First-principles data

PBE0-D3(BJ)//ωB97X-D3(BJ) predicts that the gas-phase reaction Si(CH3)3(OCH3) + SiH(NH2)3 → SiH(CH3)3 + Si(NH2)3(OCH3) (second reactant: a molecular model of a hydride on nitride; surface modeled: silicon nitride) (remark: not checked against measurements) has an enthalpy barrier at 298 K with respect to the free reactants on the singlet potential energy surface of 97.9 kJ mol⁻¹.
DFT (r2SCAN) predicts that the point defect Nᵢ in monoclinic InGaZnO₄ (IGZO) (P2/m) (Ga and Zn ordered in rows, charge +3, atom: N with 2 O at 1.26 to 1.29 Å and 1 In at 2.33 Å, part of the defect) has a N Bader charge q (ground state) of 0.53 e.
HSE06 ΔSCF gives a Si atom (bonded to 3 N at 1.76 to 1.84 Å; 1.4 Å from the defect's centre; 1.3 Å into the amorphous Si3N4 from the interface) at an O vacancy (charge 0; 0.4 Å into the amorphous Si3N4 from the interface) in a stack of SiO₂-on-Si₃N₄ structure (remark: atoms' shifts narrowly missed their lab check; one small model of the interface; the frozen core made Si's shifts 12% too large in test molecules) a Si 2p BE shift (reference: mean peak position inside the amorphous Si₃N₄, defect absent) of 0.31 eV.
hybrid DFT (HSE06) gives the point defect Cᵢ in 4H-silicon carbide (4H polytype, charge 0, spin 1, about Cs symmetry, nucleus: Si with 4 C at 1.78 to 1.88 Å, 1.78 Å from the atom with the most spin, mean of 2 alike) (remark: the isotropic part lacks core polarization) an isotropic HFCC of ²⁹Si of -42.2 MHz and an anisotropic part b of the silicon-29 hyperfine interaction (where A∥ = a + 2b) of -3.97 MHz.
DFT-PBEsol gives tetragonal LuAu₂ (I4/mmm) (r2SCAN structure) a ballistic-limit conductance per cross-sectional area, current crossing the (001) plane of 0.489 ×10¹⁵ S/m², a ballistic-limit conductance per cross-sectional area, current crossing the (100) plane of 0.457 ×10¹⁵ S/m², a ballistic-limit conductance per cross-sectional area, current crossing the (110) plane of 0.485 ×10¹⁵ S/m², a ballistic-limit conductance per cross-sectional area, current crossing the (101) plane of 0.479 ×10¹⁵ S/m² and a ballistic-limit conductance per cross-sectional area, current crossing the (111) plane of 0.484 ×10¹⁵ S/m².
PBE0-D3(BJ) predicts that gaseous InMe2(NiPr2) has an In-C bond distance, center to ligand of 2.152 angstrom, an In-N bond distance, center to ligand of 2.040 angstrom, an IAO atomic charge at the In center of 0.94 e and a QTAIM atomic charge q(In) at the central atom of 1.32 e.
ωB97M-V//PBE0-D3(BJ) gives the gas-phase reaction Zn(iPr)2 + NH3 → Zn(iPr)(NH2) + C3H8 (remark: not checked against measurements; the barrier from the reactants' complex may be much higher) a H_TS − ΣH(separated reactants) at 298 K, one step of 108.9 kJ mol⁻¹, a one-step Gibbs activation energy at 298 K and 1 bar with respect to the free reactants of 154 kJ mol⁻¹, a one-step Gibbs activation energy at 500 K and 1 bar with respect to the free reactants of 184 kJ mol⁻¹ and a one-step Gibbs activation energy at 700 K and 1 bar with respect to the free reactants of 215 kJ mol⁻¹.
rev-vdW-DF2 predicts that dissociation of adsorbed SiBrCl₂ into SiBrCl* and Cl* on Si-terminated TaSi₂(101̄2) (remark: this method missed its lab check) has an E_TS − E_IS, with the adsorbed reactant as initial state of 0.13 eV.
rev-vdW-DF2 gives the elementary step NH₃* → NH₂* + H* over Mo(110) in the presence of 1.7 adsorbed PhEt molecules per nm² (1.75 nm² cell, PhEt: ethylbenzene) (remark: not checked against measurements; the search may have missed a lower arrangement of the layer) an energy of reaction with all species adsorbed separately of -0.97 eV.
RPBE-D3//r²SCAN+rVV10 predicts that HfCp2Me2 adsorbed on amorphous SiO2 with 2.1 OSiMe3 and 2.1 OH per nm² (coverage 0.69 per nm², intact) (remark: not checked against measurements; one small patch, and a learned potential made the glass; the surface is metastable, as it has a lower form) has a binding energy to the surface (negative if bound) of -0.80 eV.
r²SCAN + harmonic transition-state theory predicts that oxygen hopping between interstitial positions in hexagonal Ti₂AlC (P6₃/mmc) (in the fastest direction, within the (001) plane) (remark: not checked against measurements; one saddle of the network is mostly a move of host atoms, with an assumed prefactor; reaching this path from the most stable site may cost more) has a log₁₀ D (D in m²/s) at 100 °C of -25.3, a log₁₀ D (D in m²/s) at 400 °C of -16.6, a log₁₀ D (D in m²/s) at 800 °C of -12.6, an Arrhenius activation energy E_a of diffusion at 400 °C of 1.45 eV and a log₁₀[D₀/(m² s⁻¹)] at 400 °C of -5.8.
hybrid DFT (HSE06) gives the point defect Al_{Hf} in orthorhombic HfO₂ (hafnia) (Pca2₁) (charge +1, spin 1, about C1 symmetry, nucleus: O with 3 Hf at 2.02 to 2.20 Å, 2.65 Å from the atom with the most spin) (remark: a lower, rearranged state exists; the electron may be partly the host's own) a ¹⁷O principal hyperfine coupling constant (smallest in magnitude) of 0.29 MHz, an intermediate-magnitude principal value of the ¹⁷O hyperfine tensor of 0.64 MHz, a ¹⁷O A-tensor eigenvalue of largest magnitude of -14.2 MHz and a core-polarization contribution to the ¹⁷O isotropic hyperfine coupling constant of 4.11 MHz.